Simulation summary

r2SCAN+rVV10 gives one He atom on free-standing monolayer 1H-MoS2 with a hole of one ring (three Mo and three S columns) (bound by physisorption) a size of the largest atomic moment that opposes the main one (in its PAW sphere) of 0.26 μB and a size of the largest atomic moment (in its PAW sphere) of 0.43 μB.
r2SCAN+rVV10 predicts that a vacuum-separated HfO2 (011) slab containing 8 cation planes and constructed from the non-centrosymmetric orthorhombic structure (space group Pca2_1) (polar axis along c, clean surfaces) (remark: not checked against measurements; it may have no barrier to the lower form; only metastable) has a mean bond length of O bound to 2 cations (at the polarization's positive face) of 2.00 Å, a mean Bader charge of O bound to 2 cations (at the polarization's positive face) of -1.28 e, a mean bond length of O bound to 3 cations (at the polarization's positive face) of 2.13 Å and a mean Bader charge of O bound to 3 cations (at the polarization's positive face) of -1.32 e.
BEEF-vdW on rescaled rev-vdW-DF2 geometries predicts that Nb on one Si site 5.4 Å below the Si-terminated C49-TiSi2(021) surface (axes labelled so that a < c < b) (remark: the same calculation in rev-vdW-DF2 missed its lab check on pure metals; the real surface would probably be partly covered by its own adatoms) has a substitution energy (Nb taken from solid Nb, Si returned to solid Si) of 1.24 eV.
rev-vdW-DF2 gives the reaction Zn(C2H5)* + PtF6* → Zn(C2H5)F* + PtF5* on Pt(111) (remark: this method puts whole depositions too far uphill) a reaction energy (each species adsorbed separately) of -0.59 eV.
LAK on r2SCAN geometries predicts that a Zn atom (bonded to 4 O at 1.93 to 2.11 Å) in amorphous InGaZnO_x (In/Ga/Zn molar ratio 3/2/1) (pristine, quenched model 3) (remark: such values missed their lab check; a learned potential made the glass) has a quadrupole coupling C_Q of ⁶⁷Zn of 21.4 MHz.
optB88-vdW//rev-vdW-DF2 gives Cl loss from SiH3Cl* to give SiH3* and Cl* on the Si-terminated (10-12) facet of TaSi2 already carrying 7.9 Br adatoms per nm² (1.53 nm² surface supercell) (remark: the same calculation in rev-vdW-DF2 missed its lab check on clean surfaces' barriers; the surface itself rearranges; the layer rearranges into a lower form than its reference; an adsorbed state may be short-lived; the layer has a lower arrangement that the search missed; the layer rearranges into a higher form than its reference, and a lower one may exist; may include a further rebuilding of the surface) a reverse activation barrier from the separately adsorbed products of 0.94 eV.
ωB97M-V//ωB97X-D3(BJ) predicts that gaseous Zr(NMe2)3(O2CH) (name: tris(dimethylamido)(formato)zirconium) (remark: not checked against measurements) has a vertical ionization energy of 7.75 eV and an adiabatic ionization energy of 6.87 eV.
r2SCAN+rVV10 gives Ru(EtCp)2 adsorbed on bare β-Si3N4(0001) (molecularly adsorbed at 0.67 per nm²) (remark: partly dissociated, with a bond stretched by over 18%; the surface is metastable, as it has a lower form) a deformation energy of the surface of 1.98 eV, a deformation energy of the adsorbate of 6.76 eV, an interaction energy of the deformed adsorbate and surface of -12.31 eV and a nonlocal dispersion term of the adsorption energy of -0.87 eV.
HSE06 ΔSCF on r2SCAN+rVV10 geometries predicts that an F atom (bonded to C; F-C 1.30 Å; one of 4 alike) of intact adsorbed hexafluorobutadiene on amorphous Al2O3 with a surface fluorine density of 7.2 nm⁻² (adsorbed at a surface density of 0.90 × 10¹⁴ per cm²) (remark: not checked against measurements; one small patch, and a learned potential made the glass; the surface is metastable, as it has a lower form) has a core-level F 1s binding-energy shift (relative to F bonded to C in gaseous C4F6, F-C 1.31 Å) of 0.04 eV.
RPBE//rev-vdW-DF2 gives the reaction CO2* → CO* + O* on Ni/Si-terminated NiSi(111) precovered with 8.6 CO per nm² (1.16 nm² surface supercell) an energy of the transition state less that on the clean surface, both relative to the gas of 0.74 eV.
DFT-PBEsol predicts that P-for-Ir substitution at the coincidence-site-lattice interface of IrAl(110) with O-terminated α-quartz SiO2(0001) (interfacial solute density of one atom per 1.27 nm², 10:6 surface cells in coincidence at 0°, SiO2 side strained by 1.4% and -0.6%) (remark: not checked against measurements; an idealized interface, with no sites tried inside the SiO2; the partner has distorted) has a segregation energy from a substitutional site in bulk IrAl (negative if bound) (most stable site) of -4.92 eV.
DFT-HSE06 predicts that Be on Al's site next to a vacancy of Al in wurtzite AlN (space group P63mc) (charge -1, spin 3/2, about Cs symmetry, nucleus: Al with 4 N at 1.87 to 1.91 Å, 1.87 Å from the atom with the most spin, mean of 2 alike) (remark: a state with opposed spins is lower; the ground state is unsure; the isotropic part lacks core polarization) has a principal ²⁷Al hyperfine value (smallest in size) of -9.71 MHz, a principal ²⁷Al hyperfine value (middle in size) of -10.4 MHz and a principal ²⁷Al hyperfine value (largest in size) of -10.8 MHz.
DFT-r2SCAN gives S at a vacancy trap on the Al sublattice of titanium trialuminide (space group I4/mmm, #139) (energetically preferred site on the aluminum sublattice, sulfur adjacent to 4 Ti and 8 Al) a vibrational energy ħω of S in the fixed host (lowest of three modes) of 26 meV, a vibrational energy ħω of S in the fixed host (middle of three modes) of 32 meV and a vibrational energy ħω of S in the fixed host (highest of three modes) of 32 meV.
rev-vdW-DF2//r2SCAN+rVV10 predicts that the etch step I(g) → I (on its neighbour Si), with the surface's Si-Si (the named bond) parted, and Si-H formed (the first reaction of I• near the Si-Si dimer bond of (*Si)2(*SiH)SiI) on silicon (100)-(2×1) with a single hydrogen on each dimer atom (surface unit cell of 1.18 nm²) (remark: not checked against measurements; the gas has taken charge in one state, which semilocal DFT tends to put too low; without the halogen atom's spin-orbit coupling) has an adsorption energy before reaction (negative if bound) of -0.75 eV.
HSE06 on r2SCAN+rVV10 geometries gives ZrO2 in the polar orthorhombic Pca2_1 structure with S substituted on 6.25% of the anion sites (Zr32O60S4 cell relaxed to zero stress, P reversal in 32 f.u., lowest-energy path obtained with no constraints imposed) a calculated band gap (at the transition state) of 3.64 eV.
PW6B95-D3(BJ)//ωB97X-D3(BJ) gives the gas-phase ligand exchange SiH2I2 + Al(N(CH3)2)3 → SiH2IN(CH3)2 + Al(N(CH3)2)2I (remark: not checked against measurements) an activation enthalpy at 298 K (from separated reactants, singlet path) of -14.2 kJ/mol.
DFT-HSE06 predicts that C substituting for Si close to the interface between SiO2 and 4H-SiC(11-20) (site with 1 C and 3 O neighbors in amorphous SiO2, 0.6 Å away from interface 2) (remark: one site in one model; involves a charge that breaks a bond of the interface's own; its depth differs with its charge) has a net spin moment (charge state -2) of 0.00 μB, a length of the C atom's shortest bond, to O (charge state -2) of 1.186 Å and an intrinsic atomic orbital (IAO) charge of the C atom (charge state -2) of 0.74 e.
PBE0-D3(BJ)/SMD//B3LYP-D4 predicts that scission of the Si-O bond of SiF3-OSi(CH3)3 by water in aqueous medium, with SiF3-OSi(CH3)3 a cluster model of a silylated oxide or low-k film (associative mechanism, in pure water, 3 extra water molecules treated explicitly) (remark: this method missed its lab check) has a Gibbs energy barrier at 25 °C (largest rise from the reactants or any minimum reached first) of 45.0 kJ/mol and a log10 of the Eyring rate per bond in s⁻¹ (25 °C, in pure water) of 4.9.
r2SCAN with half a core hole predicts that an O atom (neighbours Ga at 1.89 Å (which has 4 O), Ga at 1.90 Å (4 O), Ga at 1.99 Å (4 O), Zn at 2.48 Å (4 O); 2.62 Å from the defect) at an O vacancy (charge +2; the missing O was bonded to 1 Ga and 3 Zn; nearest metals Ga at 2.2 Å, Zn at 2.7 Å, Zn at 2.8 Å, Zn at 2.8 Å and Zn at 3.1 Å) in a-Ga-Zn-O (cation ratio Ga:Zn = 1:1) (convolved with a 1 eV broadening function, energies calibrated on the observed peak of ZnO) (remark: not checked against measurements; a learned potential made the glass; includes a lasting rearrangement of the glass) has a peak cross-section of the O K-edge absorption (1st of 2 peaks) of 1.52 Mb and a peak cross-section of the O K-edge absorption (2nd of 2 peaks) of 1.18 Mb.
r2SCAN ΔSCF predicts that a Zn atom (neighbours O at 1.98, 2.02 and 2.04 Å; H at 1.70 Å; nearest metal Zn at 2.92 Å; 1.7 Å from the defect) at an O vacancy holding one H (charge +1; as H on metal; the missing O was bonded to 2 In and 2 Zn; nearest metals In at 1.9 Å, Zn at 2.0 Å, Zn at 2.4 Å, In at 2.6 Å and Ga at 3.5 Å) in amorphous InGaZnO_x (In/Ga/Zn molar ratio 5/1/3) (remark: not checked against measurements; a learned potential made the glass; without the cell's charged background, about 0.2 eV higher per unit of positive charge) has a core-level Zn 2p binding-energy shift (relative to its element's mean in the defect-free film) of 0.74 eV.
r2SCAN+rVV10 gives a C atom (in C2H5; bonded to 3 H and C) of the adsorbed product of the step ZnEt* → Zn* + Et* (earlier: ZnEt2 dissociates at its bond to Et) on clean m-ZrO2(-111) (adsorbed at a surface density of 0.75 × 10¹⁴ per cm²) (remark: the product may have lower forms) a shortest bond length C-H of 1.09 Å, a longest bond length C-H of 1.11 Å, a bond length C-C of 1.52 Å and a height above the adsorbate-free surface's top heavy atom of 1.6 Å.
r2SCAN+rVV10 predicts that the reaction N-Ta(NtBu)(NEt2)2* + H → N-Ta(NtBu)(NEt2)(NEtCHMe)* + H2 (hydrogen abstraction by a radical; following N-H* + Ta(NtBu)(NEt2)3 → N-Ta(NtBu)(NEt2)2* + HNEt2; the grafted Ta is bonded to one N of the surface) on θ-TaN(0001), with a full layer of NH in the places of the next N (0.89 nm² cell) (remark: not checked against measurements; no saddle was found) has an activation barrier (from the start of the path) of 0.00 eV.
DFT-PBEsol gives wurtzite ZnS with Cd on 4.17% of the cation sites (stress-free, one quasi-random Zn46Cd2S48 cell) (remark: the same calculation in HSE06 missed its lab check) a calculated band gap (counting any defect levels) of 2.09 eV.
rev-vdW-DF2 predicts that the reaction Ru(CO)4* → Ru(CO)3* + CO* on Ru/Si-terminated CsCl-type RuSi(110) precovered with 4.1 CO per nm² (0.97 nm² surface supercell) (remark: this method missed its lab check on clean surfaces' barriers; it may split as it lands; the barrier may be too high, as the path starts above the reactants' lowest state; the saddle has no imaginary mode on a rigid slab) has an activation barrier from the adsorbed reactant of 0.30 eV.